chalcopyrite AgGaSe2(110) surface, 8.4-Å-thick slab | SCAN (remark: doubtful: it includes the strain energy of another functional's geometry) | surface energy: 0.3 J/m²
NbMn(10-10) surface (R-3m, no. 166), 3.4-Å-thick slab | MACE-MPA-0 (machine-learned potential) | surface energy: 1.7 J/m²
PtAgCu3(11-20) surface (R3m, no. 160), 5.5-Å-thick slab | EAM (force field) | surface energy: 1.8 J/m²
ScInN2 (I41/amd), (001) surface, 4.5 Å film | PBEsol | surface energy: 1.1 J/m²
NbMo5(100) surface (P2/m, no. 10), 5.5-Å-thick slab | PBEsol (remark: doubtful: it includes the strain energy of another functional's geometry) | surface energy: 3.5 J/m²
HfNbN2 (P-6m2), (11-20) surface, 4.6 Å film | PBE | surface energy: 2.3 J/m²
D03 Fe3Si(110) surface, 7.8-Å-thick slab | WC (remark: doubtful: it includes the strain energy of another functional's geometry) | surface energy: 2.7 J/m²
LaAgOS(100) surface (P4/nmm, no. 129), 12.3-Å-thick slab | PBEsol (remark: doubtful: it includes the strain energy of another functional's geometry) | surface energy: 1.0 J/m²
CdHgBe2S4(11-20) surface (P3m1, no. 156), 9.3-Å-thick slab | PBEsol | surface energy: 0.1 J/m²
MoFe2B4 (Immm), (001) surface, 18.8 Å film | LDA (remark: doubtful: it includes the strain energy of another functional's geometry) | surface energy: 3.2 J/m²
KBrF6(11-20) surface (R-3, no. 148), 7.6-Å-thick slab | LDA (remark: doubtful: it includes the strain energy of another functional's geometry) | surface energy: 0.2 J/m²
FeCo4(001) surface (Immm, no. 71), 18.9-Å-thick slab | PET-OMat-S (machine-learned potential) | surface energy: 2.4 J/m²